Computed values

compound  symmetry  system  method  remark  formation energy E_f [eV]
NbRhSi  Pnma  neutral Nb-on-Rh antisite, 24-atom cell, from the pure elements  TM  doubtful: it includes the strain energy of another functional's geometry  2.03
Pb6SeTe5  Pmmm, No. 47  neutral Te vacancy (site 3 of 3), pure-element reservoirs, 24-atom supercell  BEEF-vdW  doubtful: it includes the strain energy of another functional's geometry  1.97
Ca4InSb  P4/mmm  neutral In vacancy, 24-atom cell, from the pure elements  HSE06  doubtful: it includes the strain energy of another functional's geometry  2.72
L21 VRu2Ga  -  neutral Ru on the Ga site, pure-element reservoirs, 32-atom supercell  PET-MAD-S 1.6 (machine-learned potential)  -  2.63
Y3Co7Ni2  C2/m, No. 12  neutral Co vacancy (6-fold site), pure-element reservoirs, 36-atom supercell  r²SCAN  -  1.38
HfTiN  C2/m, No. 12  neutral interstitial Hf, pure-element reservoirs, 36-atom supercell  PET-OMat-S (machine-learned potential)  doubtful: the cell, or its vacuum, may be too small for this result  7.89
In2Ga5As2Sb5  Imm2  neutral As-on-Sb antisite (next to 4 Ga), 28-atom cell, from the pure elements  WC  doubtful: it includes the strain energy of another functional's geometry  -0.24
Ti3Ir2Pd  P4/mmm, No. 123  neutral Pd on the Ir site, pure-element reservoirs, 24-atom supercell  r²SCAN  -  0.81
Hf2ZrPd9  P4/mmm, No. 123  neutral Hf vacancy, pure-element reservoirs, 24-atom supercell  r2SCAN+SOC  doubtful: it includes the strain energy of another functional's geometry  3.76
Rb2KAs  P63/mmc  neutral F interstitial, 32-atom cell, from the pure elements  PET-MAD-S 1.6 (machine-learned potential)  -  -5.06
Ni2AuSn2  P3m1, No. 156  neutral Au vacancy, pure-element reservoirs, 30-atom supercell  PBEsol  -  0.94
Sc6Ge2PS3  C2/m  neutral S-on-Ge antisite, 36-atom cell, from the pure elements  optPBE-vdW  doubtful: it includes the strain energy of another functional's geometry  -2.59
In3GaAs3Sb  Pmm2, No. 25  neutral Sb vacancy, pure-element reservoirs, 32-atom supercell  BLYP  doubtful: it includes the strain energy of another functional's geometry  0.77
Al8PAs5Sb2  Cm, No. 8  neutral Al vacancy (site 4 of 8), pure-element reservoirs, 32-atom supercell  BEEF-vdW  doubtful: it includes the strain energy of another functional's geometry  2.64
Sc2GaAlN4  C2/m  neutral N vacancy (next to 2 Al, 1 Ga and 3 Sc), 32-atom cell, from the pure elements  MACE-MPA-0+D3(BJ) (machine-learned potential)  -  3.99
Pb5SSe3Te  Cm  neutral Se vacancy (site 1 of 3), 30-atom cell, from the pure elements  PBEsol  -  2.16
CoCuAl  P2_1/m, No. 11  neutral Cu on the Co site, pure-element reservoirs, 24-atom supercell  LDA  doubtful: it includes the strain energy of another functional's geometry  -0.25
CrWN2  Cm  neutral Cr-on-N antisite (site 1 of 2), 32-atom cell, from the pure elements  r²SCAN  doubtful: it includes the strain energy of another functional's geometry  7.06
AuAg4In7  Amm2  neutral Au-on-In antisite (10-fold site), 24-atom cell, from the pure elements  r²SCAN  -  -0.07
Hf3TiC2N2  P4/mmm  neutral C vacancy (next to 6 Hf), 32-atom cell, from the pure elements  WC  doubtful: it includes the strain energy of another functional's geometry  1.97
PdRh2S4  I4_1/amd, No. 141  neutral Rh vacancy, pure-element reservoirs, 28-atom supercell  r²SCAN  -  3.04
Hf2Zr5NbN8  P2/m, No. 10  neutral N vacancy (next to 2 Hf and 4 Zr), pure-element reservoirs, 32-atom supercell  r2SCAN+D3(BJ)  doubtful: it includes the strain energy of another functional's geometry  3.83
NaAlSe2  C2/m, No. 12  neutral Al vacancy, pure-element reservoirs, 32-atom supercell  PET-OMat-S (machine-learned potential)  -  4.41
ZrNiSi  Pnma  neutral Zr-on-Ni antisite, 24-atom cell, from the pure elements  SevenNet-0 (machine-learned potential)  -  1.97